Compound  Space group  System  experiment  Method  Remark  Result
Sc₂SiGe  Pm  -  -  DFT-HSE06  -  N(E) within ~0.4 eV of EF 0.387 states/eV per atom; maximum phonon frequency at Γ (simulation cell) 359.3 cm⁻¹; excess enthalpy over a mechanical mixture of Cmcm ScSi and Cmcm ScGe 7.970 meV/atom
sodium gold oxide Na₃AuO  Pm3̄m  -  -  DFT (LDA)  -  orientationally averaged effective hole mass (harmonic average) 0.598 m_0
lead silicide PbSi₅  Imm2  -  -  DFT-PBEsol  -  mean atomic volume 23 Å3/atom
Zr₂Ag₂GaAl intermetallic  P6̄m2  -  -  DFT-PBEsol  -  ρ0λ within the basal plane 29.17 10⁻¹⁶ Ω m²; ρλ along the c-axis 4.575 10⁻¹⁶ Ω m²; Poisson's ratio (Hill) 0.293; longitudinal acoustic velocity (polycrystalline average) 5.048 km/s; transverse elastic wave velocity in the polycrystal 2.730 km/s; Debye characteristic temperature from elastic data 346.4 K
InGa3Te2Se2  R3m  +1% biaxial strain in the (0001) plane  -  r²SCAN+D4  -  mean atomic volume 29 Å3/atom
beryllium mercury sulfide BeHgS₂  P4̄m2  [001] axis strained by -2.25%, remaining dimensions unchanged  -  vdW-DF3-opt2  -  theoretical direct band gap 1.104 eV
WPt intermetallic  Pmma  -  -  PBEsol+SOC  -  N(E) within ~0.4 eV of EF 0.619 states/eV per atom
Mg₂La₂Ag₃AuGa₂  C2  -  -  BLYP  -  N(E) within ~0.2 eV of EF 0.682 states/eV per atom
B19 VPt  Pmma  -  -  DFT-r2SCAN  -  ΔHf -0.6 eV atom⁻¹
barium calcium bismuth fluoride BaCaBiF  P4/nmm  -  -  r²SCAN+SOC  -  orientationally averaged effective hole mass (harmonic average) 0.647 m_0
calcium bismuth bromide Ca₂BiBr  R3̄m  -  -  DFT-r2SCAN  -  ΔHf -1.5 eV atom⁻¹
Cd₂Zn₂STe₂Se  Pm  -  -  Stillinger-Weber (force field)  without LO-TO splitting  top zone-centre optical mode 400 cm⁻¹
TaRu intermetallic  P4/nmm  fixed VRu cell  -  DFT-PBEsol  -  ρ0λ within the basal plane 7.188 10⁻¹⁶ Ω m²; ρλ along the c-axis 12.41 10⁻¹⁶ Ω m²
Cs2Sn2Br4ClI  Amm2  -  -  SCAN  doubtful: it includes the strain energy of another functional's geometry  excess enthalpy over a mechanical mixture of Amm2 Cs₂Sn₂Cl₅I and Amm2 Cs₂Sn₂Br₅I -0.916 meV/atom
alpha-HgS  -  -4.5% (101̄0) biaxial strain, out-of-plane dimension fixed  unstrained HgS (P3121): band gap 2.1 eV (red form)  DFT (LDA)  -  theoretical direct band gap 1.024 eV
Sn₄SSe₇  P3m1  -  -  optB88-vdW  -  conduction-band effective mass 0.33 m_0
Ca2SnSe3  P-3m1  -  -  DFT-PBEsol  -  incompressibility 53 GPa
C11b Ti₂Pd  -  uniaxial strain ∥ [100]: -2.25%  unstrained Ti2Pd (C11b, I4/mmm): a = 3.09, c = 10.084 Å  DFT-r2SCAN  -  lattice constant c 10.09 Å; crystal density 7.067 g/cm³; average nearest-neighbor distance 2.729 Å; shortest Pd–neighbor distance in the first coordination shell 2.729 Å; longest Pd–neighbour distance in the first coordination sphere 2.729 Å; mean lateral strain ε_lat 0.855 %
SrCaCd₂ intermetallic  Amm2  -  -  DFT-HSE06  -  theoretical bandgap energy 0.0 eV
CsKH2I4  I422  at 0.5 GPa  -  DFT-HSE06  -  theoretical direct band gap 4.764 eV
Ir₂CuZn intermetallic  C2/m  -  -  PET-OMat-S (machine-learned potential)  without LO-TO splitting  top zone-centre optical mode 241 cm⁻¹
tantalum tungsten niobium carbide Ta₂WNbC₄  Cmmm  -  -  DFT-PBEsol  -  ΔHf -0.5 eV atom⁻¹
ruthenium rhodium gallium germanide RuRhGaGe  F4̄3m  fixed RuCoGaGe cell  -  HSE12s  -  theoretical bandgap energy 0.0 eV
LiIBr₂  P6₃/mmc  -  -  DFT (LDA)  doubtful: the gap is so narrow that the bands may be crossed or inverted  theoretical bandgap energy 0.1 eV